Calculated properties

r2SCAN meta-GGA run on orthorhombic perovskite lead zirconate (Pbam, orthorhombic), W substitutional on Pb, 4h lattice site, first shell of 8 O atoms, mean neighbour separation 2.73 Å (remark: this charge state isn't settled) finished: shortest W–O bond length, q = -2 = 2.11 Å, off-centre displacement of the W atom at charge -2 = 1.44 Å, shortest W–O bond length, q = -4 = 2.14 Å, off-centre displacement of the W atom at charge -4 = 1.47 Å
r2SCAN+rVV10 run on cation-codoped polar orthorhombic Hf₀.₅Zr₀.₅O₂ containing Zn (6.25% of cation sites) and W (6.25% of cation sites), zero pressure, one Hf₁₄Zr₁₄Zn₂W₂O₆₄ SQS (remark: not checked against measurements) finished: lattice constant a = 5.243 Å, cell length b = 5.017 Å, c-axis lattice constant = 5.052 Å
RPBE run on Ni6 cluster adsorbed on clean TaC(100), lowest-lying isomer found, unreacted with the support (remark: the same calculation in r2SCAN+rVV10 missed its lab check) finished: energy per atom to break the cluster up completely into isolated adatoms on the surface = 0.68 eV, binding energy of one atom to the rest of the adsorbed cluster, relative to an isolated adatom (positive if bound) = 0.78 eV, E_f/atom, referenced to the bulk metal = 0.46 eV, Eb = (E_slab + n E_atom − E_cluster/slab)/n = 3.67 eV, energy required to break up into separate 4- and 2-atom clusters on the surface = 0.48 eV, energy required to break up into separate 3- and 3-atom clusters on the surface = 0.71 eV
r2SCAN meta-GGA run on amorphous In-Ga-O with In:Ga = 1:2, Ga atom (bonded to 5 O; 3.33 Å from the defect) at interstitial H (charge +1; as a hydroxyl; nearest metals Ga at 2.4 Å, Ga at 2.5 Å, In at 3.0 Å, Ga at 3.2 Å and Ga at 3.3 Å) (remark: such values missed their lab check; a learned potential made the glass; includes a lasting rearrangement of the glass) finished: ⁷¹Ga quadrupolar coupling constant C_Q = 16.8 MHz, EFG tensor asymmetry = 0.57
r2SCAN meta-GGA run on Ti (titanium) (P6₃/mmc, hexagonal), freestanding 0.76 nm (101̄0) film, 6-atomic-layer slab, Ti-terminated on both sides with an unrelaxed first interlayer spacing of 0.85 Å (remark: this method missed its lab check on elements' work functions; the relaxation wasn't fully converged; magnetic here, unlike the bulk, perhaps spuriously) finished: electron work function = 4.14 eV
RPBE on r2SCAN geometries run on (110)-oriented tungsten with 7.1 × 10¹⁴ hydrogen atoms/cm² added to its bare surface, recoil ejection of WH from the surface, kick along the outward normal to the entire WH group with the ligands it shares with neighbours, 10 W–W, 2 W–H and 2 H–W surface bonds, W 1.07 Å beneath the top atom, cell area 0.85 nm², 0 K (remark: the same calculation in r2SCAN missed its lab check on differences between elements' cohesive energies) finished: neutral WH removal energy at frozen geometry = 9.56 eV
RPBE run on migration of N interstitials along the (101) twin boundary in TiSi₂ with the C54 structure, conventional cell with a the shortest and c the longest edge (remark: not checked against measurements) finished: migration activation energy Ea,m parallel to [010] = 1.47 eV, migration activation energy Ea,m parallel to [1̄01] = 1.29 eV, lowest activation energy for migration along the boundary minus that in the bulk = 0.47 eV, migration barrier in the easiest direction minus the bulk's, plus the segregation energy = 0.08 eV
r2SCAN on HSE06 geometries run on monoclinic zirconia (P2₁/c, monoclinic), Ge substitutional on Zr neighboring a N substitutional on O, charge 0, spin 1/2, on the O site with 3 Zr at a mean 2.09 Å, about C1 symmetry, nucleus: Ge with 5 O at 1.86 to 2.07 Å and 1 N at 1.93 Å, part of the defect, 1.93 Å from the atom with the most spin (remark: this charge is never the stable one) finished: ⁷³Ge NQCC (eQV_zz/h) = 15.1 MHz, atomic spin population (Voronoi partitioning) = -0.008 electrons
HISS run on interfacial N dangling bond backed by three Ga, with H added, in HfO₂/GaN(0001), interface 2 (HfO₂ on N-polar GaN(0001̄)), 1.3 Å into the GaN (remark: one site in one model; a lower structure may be missing; not checked against measurements) finished: H binding energy at fixed charge state q = 0 (free-atom reference, positive = bound) = 4.63 eV, Eb vs. free H atom (EF = EV of GaN, positive when bound) = 4.63 eV, H removal energy referenced to the free atom at EF = (Ec + Ev)/2 of GaN (positive if bound) = 4.24 eV, H binding energy relative to the gas-phase atom (positive when bound, electron chemical potential at the GaN CBM) = 2.21 eV
HSE06 hybrid DFT run on an O vacancy near the interface of SiO2 on the polar faces of Al0.25Ga0.75N, 3.0 Å into the amorphous SiO2 from interface 1, the metal face, (0001), of Al0.25Ga0.75N against SiO2, total charge 0, reaction: Si-Si + H2O → Si-OH + H-Si (remark: one path at one site in one model; may include a change elsewhere in the stack; not checked against measurements) finished: EFS relative to neutral site + H₂O(g) = -0.57 eV
r2SCAN meta-GGA run on beta-Si3N4 (P63/m), B on Si's site next to Ti on Si's site, in its lowest form at each charge (remark: the pair may not be bound; the supercell may bias an open shell's anisotropy; not checked against measurements) finished: lowest principal value of the defect elastic dipole, q = -2, Fermi energy at the valence-band maximum (expansion positive) = -2.6 eV, intermediate principal value of the force dipole tensor (elastic dipole, positive for dilation of the crystal) in the -2 charge state, EF at the valence band top = 6.4 eV, P1 in the -2 charge state for EF = Ev (elastic dipole principal values ordered P1 ≥ P2 ≥ P3, positive for dilatation of the crystal) = 10.2 eV
PBEsol on HSE06 geometries run on m-hafnium oxide, Nb substitutional on Hf neighboring a Si substitutional on Hf, charge 0, spin 1/2, about C1 symmetry, nucleus: Nb with 7 O at 2.01 to 2.27 Å, part of the defect and with the most spin (remark: transition-metal guests' couplings missed their lab check; much of the isotropic part may be the PAW potential's error; the PAW potential put a test molecule's isotropic part far off; the orbital term is left out, and may be large) finished: A_iso(⁹³Nb) = -141 MHz
HSE06 hybrid DFT run on Si2N2O (Cmc21), Co on Si's site, charge 0, spin 5/2, about C1 symmetry, nucleus: Si with 1 O at 1.60 Å and 3 N at 1.72 to 1.73 Å, 3.21 Å from the atom with the most spin (remark: the isotropic part lacks core polarization) finished: smallest-magnitude principal value of the ²⁹Si hyperfine tensor = -2.36 MHz, ²⁹Si A-tensor principal component of second-largest magnitude = -2.45 MHz, ²⁹Si HF tensor principal value Aii (largest in magnitude) = -5.08 MHz
r2SCAN+rVV10 run on CoSi₂(001)/Pca2_1-Hf₀.₅Zr₀.₅O₂(001)/CoSi₂(001) junction in short circuit with Si termination of both electrodes, 8 cation planes thick, ordered alloy, fluorite-type CoSi2 strained to fit the film, abrupt single-domain model, polarization counted from cubic fluorite, with 1/2 O added and 1/2 H added for each outermost cation at its top interface, polarized away from the top interface (remark: not checked against measurements; the electrode is strained by up to 5.1%; an electrode reconstructed) finished: normal component of the zero-field polarization for the geometry of the film's central layers, measured from centrosymmetric cubic fluorite = 46.3 μC/cm², electric displacement at the centre of the film = 44.1 μC/cm², out-of-plane strain εzz in the middle of the film (vs. bulk at the same in-plane lattice constants) = 0.2 %
r2SCAN+rVV10 run on antipolar orthorhombic (Pbca) HfO2 with Al on 3.12% of the cation sites and H on 1.56% of the anion sites, stress-free, one quasi-random Hf31AlO63H cell finished: mean Al charge state from Bader partitioning, positive for electron loss = 2.60 e, mean Hf charge state from Bader partitioning, positive for electron loss = 2.73 e, mean H charge state from Bader partitioning, positive for electron loss = -0.63 e, mean O charge state from Bader partitioning, positive for electron loss = -1.37 e
HSE06 hybrid DFT run on near-interface O vacancy at SiO₂ on fully relaxed Si₀.₂₅Ge₀.₇₅(001), at a depth of 1.5 Å in amorphous SiO₂ from interface 1, 2-fold coordinated by Si (remark: one site in one model; one charge is only metastable; this method missed its lab check; includes rebonding) finished: vertical charge transition level above the Si₀.₂₅Ge₀.₇₅ VBM (charge +1 → 0) = 0.74 eV, E(q = 0, geometry of q = +1) − E(q = 0, relaxed geometry) = 2.68 eV, configuration-coordinate difference ΔQ between the +1 and 0 charge states = 9.3 amu^½ Å
harmonic transition-state theory on optB88-vdW//rev-vdW-DF2 run on (CH₃)₂NNH₂* dissociating to N(CH₃)₂* + NH₂* on Ir(111) carrying 1.9 preadsorbed (EtCp) per square nanometre, slab area 1.61 × 10⁻¹⁴ cm² per cell (remark: the same calculation in rev-vdW-DF2 missed its lab check on clean surfaces' barriers; may be too fast, as any rise to the separated fragments isn't counted) finished: log₁₀ of the forward rate constant kf (s⁻¹) at 200 °C = 10.5, log₁₀ of the forward rate constant kf (s⁻¹) at 300 °C = 10.8, log₁₀ of the forward rate constant kf (s⁻¹) at 400 °C = 11.0
r2SCAN+rVV10 run on Janus 2H WSSe monolayer (no substrate) with substitutional Cr_W (remark: not checked against measurements) finished: neutral formation energy from bcc Cr and bcc W = 0.75 eV
DFT (PBEsol) run on TiN (titanium nitride) (Fm3̄m, cubic), ordered substitutional alloy with Si occupying 1/8 of the Ti sites, neutral Ti7SiN8 cell of symmetry Fm-3m finished: average lattice constant a (per host unit cell) = 4.178 Å
binary-encounter-Bethe (BEB) theory on G0W0 levels//ωB97X-D3(BJ) run on gaseous BaH2, name: barium dihydride (remark: not checked against measurements; too low, as an outer core shell is left out) finished: σ_ion (total, electron impact, 50 eV) = 8.11 Å², σ_ion (total, electron impact, 70 eV) = 7.27 Å², σ_ion (total, electron impact, 100 eV) = 6.17 Å², σ_ion (total, electron impact, 200 eV) = 4.06 Å², σ_ion (total, electron impact, 500 eV) = 2.08 Å², σ_ion (total, electron impact, 1000 eV) = 1.19 Å²
DD-RSH-CAM run on ferroelectric LiTaO3 (R3c), Nb on Ta's site (remark: less sure for a partly filled d or f shell) finished: acceptor ionization energy (0/−) = 5.51 eV, (0/−) acceptor level below the conduction band = 1.03 eV, (−/2−) double acceptor level above the valence band = 6.01 eV, (−/2−) double acceptor level below the conduction band = 0.53 eV
HSE06 hybrid DFT run on Hf_B defect in a freestanding h-BN monolayer (remark: depends on the cell's size; not checked against measurements) finished: zero-charge formation energy relative to hcp Hf and alpha-B = 4.08 eV
HSE06-D3(BJ)//r2SCAN+rVV10 with a ωB97M-V cluster correction run on Ge(100)(2×1) with two Br atoms per dimer (one on each Ge), etch step (*Ge)2(*GeBr)GeBr + NH3(g) → (*Ge)2(*GeBr)Ge(NH2) + HBr(g) (NH3 replacing Br), simulation box with 1.28 nm² in-plane area (remark: r2SCAN+rVV10 missed its lab check on barriers; a higher saddle may lie on the way; no saddle was found) finished: intrinsic activation barrier (referenced to the adsorbed reactants) = 1.00 eV, overall activation barrier including desorption (largest uphill energy difference from any state to a later one) = 1.00 eV
r2SCAN meta-GGA run on a-InGaZnO (In:Ga:Zn = 5:1:6), Zn atom (bonded to 3 O and 1 H; to 4 O without the defect; 1.74 Å from the defect) at an O vacancy holding two H (charge +2; as one H on metal and a hydroxyl; the missing O was bonded to 4 Zn; nearest metals Zn at 1.9 Å, Zn at 1.9 Å, Zn at 2.0 Å, Zn at 2.0 Å and Ga at 3.6 Å) (remark: not checked against measurements; a learned potential made the glass; without the cell's charged background, about 0.2 eV higher per unit of positive charge; with the core hole its sign may differ) finished: Zn 1s BE shift (initial state only) vs. mean Zn BE of the defect-free film = 1.02 eV, initial-state ΔBE(Zn 1s) vs. the same atom without the defect = 0.96 eV